Computed values

HSE gives a tin atom occupying an indium lattice site paired with an indium vacancy in cubic indium oxide (charge -1, spin 1/2, on the In site with 6 O at a mean 2.18 Å and the In site with 6 O at a mean 2.19 Å, about C1 symmetry, nucleus: In with 6 O at 2.08 to 2.28 Å, 2.28 Å from the atom with the most spin) (remark: this charge is never the stable one) a quadrupolar coupling constant CQ of ¹¹⁵In of -114 MHz, an asymmetry parameter of the electric-field-gradient (EFG) tensor of 0.44, a Voronoi spin population of the atom of -0.006 electrons, a PAW-sphere s spin population of the atom of -0.005 electrons, a p contribution to the site's PAW-sphere spin magnetisation of -0.005 electrons and a Nd↑ − Nd↓ in the atom's PAW sphere of 0.001 electrons.
r²SCAN on HSE06 geometries gives an iridium atom occupying a gallium lattice site in IGZO (InGaZnO4) in P2/m, #10 (Ga and Zn ordered in rows, charge +3, spin 1/2, about Cs symmetry, nucleus: In with 6 O at 2.15 to 2.33 Å, 3.73 Å from the atom with the most spin) a quadrupolar coupling constant CQ of ¹¹⁵In of 205 MHz and a Voronoi spin population of the atom of -0.001 electrons.